Calculated properties

Compound & Symmetry & Theory & Result \\
\hline
Sr2Ni3IrSn4 & P-4m2 & DFT-r2SCAN & modulus of the iridium nuclear quadrupole coupling e²Qq/h 51.2 MHz; highest pure quadrupole resonance frequency of iridium 25.6 MHz \\
Ba2 Cu1 Ir1 N1 & No. 123 & r2SCAN+rVV10 & modulus of the iridium nuclear quadrupole coupling e²Qq/h 1185 MHz; highest pure quadrupole resonance frequency of iridium 592 MHz \\
Al1 Ba2 Mg1 & No. 63 & DFT-r2SCAN & modulus of the magnesium nuclear quadrupole coupling e²Qq/h 9.06 MHz; highest pure quadrupole resonance frequency of magnesium 2.59 MHz; asymmetry parameter of the electric field gradient at Al 0.14 \\
BaAuSi & P-6m2 & DFT-r2SCAN & modulus of the gold nuclear quadrupole coupling e²Qq/h 390 MHz; highest pure quadrupole resonance frequency of gold 195 MHz \\
Au2 Eu1 Si2 & No. 139 & DFT-r2SCAN & modulus of the gold nuclear quadrupole coupling e²Qq/h 115 MHz; highest pure quadrupole resonance frequency of gold 57.4 MHz; EFG tensor eigenvalue V$_{zz}$ for Si 0.10 ×10²¹ V/m²; asymmetry parameter of the electric field gradient at Si 0.23 \\
HgC$_{10}$N$_2$H$_8$Br$_2$ & No. 65 & r2SCAN+rVV10 & modulus of the mercury nuclear quadrupole coupling e²Qq/h 259 MHz; highest pure quadrupole resonance frequency of mercury 131 MHz \\
Ba2NiAuAs2 & P-6m2 & r2SCAN+rVV10 & modulus of the gold nuclear quadrupole coupling e²Qq/h 600 MHz; highest pure quadrupole resonance frequency of gold 300 MHz \\
C$_{17}$H$_{11}$Cl$_2$CuHgN$_5$ & No. 2 & r2SCAN+rVV10 & modulus of the mercury nuclear quadrupole coupling e²Qq/h 822 MHz; highest pure quadrupole resonance frequency of mercury 412 MHz \\
Al2 Ir2 Mg1 & No. 127 & DFT-r2SCAN & modulus of the iridium nuclear quadrupole coupling e²Qq/h 651 MHz; highest pure quadrupole resonance frequency of iridium 327 MHz \\
Co2 Ir2 Ru1 & No. 164 & DFT-r2SCAN & modulus of the ruthenium nuclear quadrupole coupling e²Qq/h 5.73 MHz; highest pure quadrupole resonance frequency of ruthenium 1.72 MHz; EFG tensor eigenvalue V$_{zz}$ for Ir 3.97 ×10²¹ V/m²; asymmetry parameter of the electric field gradient at Ir 0.00; modulus of the iridium nuclear quadrupole coupling e²Qq/h 78.3 MHz; highest pure quadrupole resonance frequency of iridium 39.2 MHz \\
Fe2PtGe & P4/mmm & DFT-r2SCAN & modulus of the germanium nuclear quadrupole coupling e²Qq/h 0.275 MHz; highest pure quadrupole resonance frequency of germanium 0.046 MHz \\
Ir1 La1 Zn2 & No. 63 & DFT-r2SCAN & modulus of the iridium nuclear quadrupole coupling e²Qq/h 653 MHz; highest pure quadrupole resonance frequency of iridium 343 MHz \\
Ca2 Sr1 Zn1 & No. 62 & DFT-r2SCAN & modulus of the calcium nuclear quadrupole coupling e²Qq/h 1.88 MHz; highest pure quadrupole resonance frequency of calcium 0.402 MHz; EFG tensor eigenvalue V$_{zz}$ for Zn -1.78 ×10²¹ V/m²; asymmetry parameter of the electric field gradient at Zn 0.78; modulus of the zinc nuclear quadrupole coupling e²Qq/h 5.26 MHz; highest pure quadrupole resonance frequency of zinc 1.44 MHz \\